1. 4H-SiC (P63mc, No. 186), complex formed by an O-for-C substitution and a S-for-C substitution (O_C–S_C), 4H polytype, charge +1, spin 1/2, on the hexagonal site of C and the hexagonal site of C, about C1 symmetry, nucleus: Si with 1 O at 1.87 Å, 2 C at 1.88 to 1.89 Å, 1 Si at 2.39 Å and 1 S at 2.48 Å, 3.1 Å from the atom with the most spin: DFT-HSE06 (remark: probably depends on the cell's size; sensitive to the k-mesh; rough, as it's sensitive to the k-mesh; the isotropic part lacks core polarization) smallest-magnitude principal value of the ²⁹Si hyperfine tensor -27.7 MHz, intermediate-magnitude principal value of the ²⁹Si hyperfine tensor -29.5 MHz, ²⁹Si A-tensor eigenvalue of greatest magnitude -44.7 MHz
2. hafnon (HfSiO4), complex formed by Si on the Hf site and Si on the Hf site (Si_Hf–Si_Hf), charge +3, spin 3/2, about C1 symmetry, nucleus: Si with 4 O at 1.60 to 1.71 Å, part of the defect, 7.06 Å from the atom with the most spin: DFT-HSE06 (remark: the isotropic part lacks core polarization) smallest-magnitude principal value of the ²⁹Si hyperfine tensor -0.02 MHz, intermediate-magnitude principal value of the ²⁹Si hyperfine tensor 0.21 MHz, ²⁹Si A-tensor eigenvalue of greatest magnitude 0.23 MHz
3. diamond cubic Si (Fd-3m, No. 227), complex formed by a S substitutional and a Sb substitutional (S_Si–Sb_Si), charge 0, spin 1/2, about C3v symmetry, nucleus: Si with 4 Si at 2.36 to 2.37 Å, 5.87 Å from the atom with the most spin, mean of 6 alike: DFT-HSE06 (remark: the cell is far too small for this state; the isotropic part lacks core polarization) smallest-magnitude principal value of the ²⁹Si hyperfine tensor -20.0 MHz, intermediate-magnitude principal value of the ²⁹Si hyperfine tensor -20.4 MHz, ²⁹Si A-tensor eigenvalue of greatest magnitude -21.6 MHz
4. alpha-quartz SiO2 (P3221), Ga on Si's site next to Mg on Si's site, charge 0, spin 1/2, about C1 symmetry, nucleus: Si with 4 O at 1.56 to 1.66 Å, 4.26 Å from the atom with the most spin: DFT-HSE06 (remark: the isotropic part lacks core polarization) smallest-magnitude principal value of the ²⁹Si hyperfine tensor -0.44 MHz, intermediate-magnitude principal value of the ²⁹Si hyperfine tensor -0.46 MHz, ²⁹Si A-tensor eigenvalue of greatest magnitude -1.24 MHz
5. zinc-blende Si0.5Ge0.5 (F-43m, No. 216), interstitial Mn atom (Mn_i), an ordered alloy, charge 0, spin 3/2, about C3v symmetry, nucleus: Si with 4 Ge at 2.39 to 2.48 Å and 1 Mn at 2.45 Å, 2.45 Å from the atom with the most spin, mean of 3 alike: DFT-HSE06 (remark: the ground state is unsure; the isotropic part lacks core polarization) smallest-magnitude principal value of the ²⁹Si hyperfine tensor 27.4 MHz, intermediate-magnitude principal value of the ²⁹Si hyperfine tensor 27.5 MHz, ²⁹Si A-tensor eigenvalue of greatest magnitude 33.5 MHz
6. θ-Al2O3 (C2/m, No. 12), complex formed by a Si-for-Al substitution and an O vacancy defect (Si_Al–Vac_O), charge 0, spin 1/2, on the Al site with 4 O at a mean 1.77 Å and the O site with 3 Al at a mean 1.79 Å, about C1 symmetry, nucleus: Si with 3 O at 1.70 to 1.75 Å and 1 Al at 2.45 Å, part of the defect, 3.27 Å from the atom with the most spin: DFT-HSE06 (remark: the isotropic part lacks core polarization) smallest-magnitude principal value of the ²⁹Si hyperfine tensor -366 MHz, intermediate-magnitude principal value of the ²⁹Si hyperfine tensor -381 MHz, ²⁹Si A-tensor eigenvalue of greatest magnitude -441 MHz
7. β-Si3N4 (P63/m, No. 176), Re-for-Si substitution (Re_Si), charge 0, spin 1/2, about Cs symmetry, nucleus: Si with 4 N at 1.69 to 1.74 Å, 3.03 Å from the atom with the most spin, mean of 2 alike: DFT-HSE06 (remark: the isotropic part lacks core polarization) smallest-magnitude principal value of the ²⁹Si hyperfine tensor 2.57 MHz, intermediate-magnitude principal value of the ²⁹Si hyperfine tensor 4.15 MHz, ²⁹Si A-tensor eigenvalue of greatest magnitude 4.97 MHz
8. HfO2 (Pca21, No. 29), complex formed by a C-for-O substitution and a Si-for-Hf substitution (C_O–Si_Hf), charge -1, spin 1/2, on the O site with 4 Hf at a mean 2.18 Å, about C1 symmetry, nucleus: Si with 3 O at 1.68 to 1.74 Å and 1 C at 1.86 Å, part of the defect, 1.86 Å from the atom with the most spin: DFT-HSE06 (remark: this charge is never the stable one; the electron may be partly the host's own; the isotropic part lacks core polarization) smallest-magnitude principal value of the ²⁹Si hyperfine tensor 42.1 MHz, intermediate-magnitude principal value of the ²⁹Si hyperfine tensor 44.4 MHz, ²⁹Si A-tensor eigenvalue of greatest magnitude 46.3 MHz
9. ordered Hf0.5Zr0.5O2 (Pc, No. 7), complex formed by a C-for-O substitution and a Si-for-Hf substitution (C_O–Si_Hf), polar orthorhombic phase, Hf and Zr in alternate (001) planes, charge -1, spin 1/2, on the O site with 2 Hf and 2 Zr at a mean 2.19 Å, about C1 symmetry, nucleus: Si with 3 O at 1.67 to 1.74 Å and 1 C at 1.87 Å, part of the defect, 1.87 Å from the atom with the most spin: DFT-HSE06 (remark: this charge is never the stable one; the isotropic part lacks core polarization) smallest-magnitude principal value of the ²⁹Si hyperfine tensor 42.0 MHz, intermediate-magnitude principal value of the ²⁹Si hyperfine tensor 43.9 MHz, ²⁹Si A-tensor eigenvalue of greatest magnitude 46.0 MHz